clean Si0.5Ge0.5(001)-(2×1) surface, band of the scissor of SiH2 bonded to two Si (mixed with the antisymmetric deformation of SiH3 bonded to Si; one mode per cell) at the reacting site after the step Si2H6(g) → Si2H5* + H* (at the two atoms of one dimer (bare Si and bare Si)), computational cell 2.5 nm² in area / rev-vdW-DF2 (remark: the product may have lower forms) / harmonic wavenumber: 875 cm-1
aminated monoclinic HfO2(001) with 3.8 bridging NH2 and 3.8 bridging OH per nm², band of the Mo-N stretch of NH bonded to two Hf and Mo (mixed with the skeletal bend at Hf bonded to N and five O; one mode per cell) at the reacting site after the step N-H* + MoO2Cl2 → N-MoO2Cl* + HCl, computational cell 1.1 nm² in area / r2SCAN+rVV10 (remark: such values missed their lab check in r2SCAN+rVV10; the product may have lower forms) / harmonic wavenumber: 664 cm-1